Computed values

Task: estimate the r²SCAN result for NaSr$_{2}$Mn$_{2}$As$_{3}$ [Cmcm, no. 63].
Answer: average volume per atom 24.4 Å3/atom

Q: What does r2SCAN+U give for TiTcO$_{4}$ [P2$_{1}$/c, no. 14]?
A: The average volume per atom is 10.8 Å3/atom.

Q: What does r²SCAN give for BeScON [Pca21]?
A: The incompressibility is 197 GPa.

Task: estimate the r2SCAN+U result for ZnPdV$_{2}$O$_{6}$ [C2/m, no. 12].
Answer: average volume per atom 11.6 Å3/atom

Q: What does r²SCAN give for Cu$_{4}$WO$_{5}$ [I-4, no. 82]?
A: The average volume per atom is 14.1 Å3/atom.

Task: estimate the r2SCAN+rVV10 result for Sc$_{2}$Si$_{2}$N$_{4}$Se [P2$_{1}$/c, no. 14].
Answer: calculated E$_{gap}$ 0.97 eV

Task: estimate the HSE result for ZnInAlAs2Te [Cm].
Answer: calculated E$_{gap}$ 1.69 eV

Q: What does r²SCAN give for ZnPdScF$_{7}$ [P1, no. 1]?
A: The average volume per atom is 13.1 Å3/atom.

Q: What does HSE give for KGaTe$_{2}$ [I2$_{1}$3, no. 199]?
A: The average volume per atom is 36.3 Å3/atom.

Task: estimate the r2SCAN+U result for SrMn$_{3}$O$_{4}$ [I-42m, no. 121].
Answer: density 4.74 g cm⁻³ and formation energy ΔE$_{cp}$ relative to the most competing phases 76 meV/atom

Task: estimate the r²SCAN result for WReC [P6$_{3}$mc, no. 186].
Answer: incompressibility 382 GPa

Task: estimate the r2SCAN+U result for ZrV2O6 [Pbcn].
Answer: density 5.19 g cm⁻³ and formation energy ΔE$_{cp}$ relative to the most competing phases 9 meV/atom

Task: estimate the r2SCAN+rVV10 result for Ga$_{2}$GeTe$_{4}$ [P1, no. 1].
Answer: density 5.65 g cm⁻³, formation energy ΔE$_{cp}$ relative to the most competing phases 23 meV/atom and energy of cohesion 3.15 eV per atom

Task: estimate the r²SCAN result for Na2NiScO4 [P-1].
Answer: E$_{f}$ -2.21 eV per atom

Q: What does an optimally tuned hybrid (PBE-based, with a spin-orbit correction) give for K$_{2}$LiSb$_{3}$O$_{9}$ [P-3, no. 147]?
A: The excess of the minimum direct energy gap over E$_{g}$ as predicted by the optimally tuned hybrid is 0.14 eV.

Q: What does r²SCAN give for MnCoAl$_{2}$ [I4/mmm, no. 139]?
A: The shear modulus μ is 84 GPa and the Young's modulus of elasticity is 209 GPa.